Task: estimate the HSE06 result for Cd3SeTe2 (space group P3m1, trigonal).
Answer: calculated bandgap energy 1.06 eV